Simulation summary

ωB97M-V//ωB97X-D3(BJ) predicts that the gas-phase dissociation BMe2(NMe2)⁺ → BMe(NMe2)⁺ + CH3 (remark: not checked against measurements) has a dissociation energy D_0 of 1.56 eV.
CCSD(T)//ωB97X-D3(BJ) gives gaseous CF3C≡CH (name: 3,3,3-trifluoropropyne) (remark: not checked against measurements; the ion is at best metastable) an anion vertical detachment energy of 1.05 eV.
rev-vdW-DF2//r²SCAN+rVV10 gives an inhibitor layer of butylamine (bound by BuNH2 + OH* → C4H10N* + H2O) on non-crystalline SiO2 with 4.1 surface OH groups per square nanometer (1.45 nm² surface unit cell) (remark: r2SCAN+rVV10 missed its lab check on layers' densities and losses; one patch of a glass that a learned potential made; the full layer is unfavourable at 200 °C and 100 Pa; the slab has a lower form; this layer may not form) a saturation coverage, until sites run out or further molecules gain over 0.6 eV less than the first of 3.4 molecules per nm².
HSE06 on r²SCAN geometries gives a Ga atom (neighbours O at 1.80, 1.82 and 1.85 Å; nearest metal In at 2.99 Å; 2.03 Å from the defect) at an O vacancy (charge +1; the missing O was bonded to 3 In and 1 Ga; nearest metals In at 1.7 Å, Ga at 2.0 Å, In at 2.5 Å, In at 2.5 Å and Zn at 3.3 Å) in amorphous InGaZnO4 with a low mass density of 5.53 g cm⁻³ (remark: not checked against measurements; a learned potential made the glass; this method's Ga and In couplings were 30 to 70% too small in two measured radicals; the isotropic part lacks core polarization; this form is never the stable one in HSE06) a Fermi contact term of the ⁶⁹Ga nucleus of 650 MHz, a ⁶⁹Ga principal HFCC (smallest in magnitude) of 604 MHz, an intermediate-magnitude principal value of the ⁶⁹Ga hyperfine tensor of 607 MHz and a principal value of A(⁶⁹Ga) with the largest magnitude of 739 MHz.